DFT results

With DFT (PBEsol), we obtain for the (0001) surface of ilmenite CdSnO3 (space group R-3) (20.0 Å film) a ⟨dNN⟩ of 2.084 Å, a z_max − z_min of the slab's atomic positions of 17.88 Å and a min. internuclear distance of 2.037 Å.
With WC, we obtain for the (001) surface of rocksalt PbTe (19.3 Å film) a valence band maximum below the vacuum level of 4.57 eV. Experimentally, PbTe (Fm-3m) has an ionisation energy of 5 eV (photoemission threshold).
Calculations on a (100) slab of Ni3Pt2Co (about 13 Å thick (on the ordered crystal's own axes)) with PBE+rVV10L yield a net magnetic moment μ of 0.79 μB per atom.
With DFT (PBE), we obtain for a (110) slab of BAs (about 14 Å thick, with Sb for the outermost As) a work function Φ of 4.37 eV.